PBEsol run on SrCa2Zn2 [Cmmm], (100) surface, 8.8 Å film (remark: doubtful) finished: mean density of states in a window of roughly ±0.2 eV centred on EF = 1.001 states/eV per atom
r2SCAN run on tetragonal MgLaY intermetallic [I4mm], (100) face, 3.7 Å film finished: mean density of states in a window of roughly ±0.2 eV centred on EF = 1.985 states/eV per atom
HSE06 run on (001) monoclinic In3Se2S2 surface [C2/m], 6.6 Å film finished: mean density of states in a window of roughly ±0.2 eV centred on EF = 0.211 states/eV per atom
vdW-DF3-opt1 run on monoclinic barium platinum arsenide (Ba2PtAs2) [C2/m] finished: mean density of states in a window of roughly ±0.2 eV centred on EF = 0.433 states/eV per atom
BEEF-vdW run on orthorhombic Ca2NiCuSn4 intermetallic [Amm2], (010) face, 8.7 Å film finished: mean density of states in a window of roughly ±0.2 eV centred on EF = 0.513 states/eV per atom
PBEsol run on MgYPdAu, (110) film, about 12 Å thick, with Cu for the outermost Au finished: mean density of states in a window of roughly ±0.2 eV centred on EF = 0.604 states/eV per atom
r2SCAN run on trigonal MnCu3Al6 intermetallic [P3m1], (11-20) face, 6.1 Å film (remark: doubtful) finished: mean density of states in a window of roughly ±0.2 eV centred on EF = 0.365 states/eV per atom, spin polarisation of the electronic states near the Fermi level = -39.01 %
r2SCAN run on tetragonal Ti5Ru4Pd intermetallic [P4/mmm] finished: mean density of states in a window of roughly ±0.2 eV centred on EF = 0.654 states/eV per atom
HISS run on MgCu3Ga2 [P63/mmc], (10-10) surface, 3.6 Å film (remark: doubtful) finished: mean density of states in a window of roughly ±0.2 eV centred on EF = 0.292 states/eV per atom
r²SCAN+D4 run on orthorhombic Ag2In intermetallic [Pnma], (001) face, 13.2 Å film finished: mean density of states in a window of roughly ±0.2 eV centred on EF = 0.366 states/eV per atom
EV93 run on monoclinic Mg4Pt2Ga3 intermetallic [C2/m] finished: mean density of states in a window of roughly ±0.2 eV centred on EF = 0.254 states/eV per atom
r2SCAN run on cubic titanium telluride (Ti3Te) [Pm-3m], (111) face, 14.1 Å film finished: mean density of states in a window of roughly ±0.2 eV centred on EF = 1.141 states/eV per atom
vdW-DF2 run on ErV2Ga4 [I4/mmm] finished: mean density of states in a window of roughly ±0.2 eV centred on EF = 1.211 states/eV per atom, spin polarisation of the electronic states near the Fermi level = -50.85 %, maximum atom-resolved spin moment = 2.582 Bohr magnetons
BEEF-vdW run on copper nickel oxide (CuNiO2), film, in (100) orientation,, about 7 Å thick (on the ordered crystal's own axes), with Na for the outermost Cu finished: mean density of states in a window of roughly ±0.2 eV centred on EF = 0.530 states/eV per atom, spin polarisation of the electronic states near the Fermi level = -52.94 %, maximum atom-resolved spin moment = 0.353 Bohr magnetons
vdW-DF-C09 run on tetragonal yttrium cobalt aluminum germanide (Y2CoAl4Ge2) [I4/mmm], (101) face, 8.0 Å film finished: mean density of states in a window of roughly ±0.2 eV centred on EF = 0.616 states/eV per atom
PBEsol run on Pd3Cu intermetallic, film, in (0001) orientation,, about 9 Å thick, with Zn for the outermost Cu (remark: doubtful) finished: mean density of states in a window of roughly ±0.2 eV centred on EF = 1.044 states/eV per atom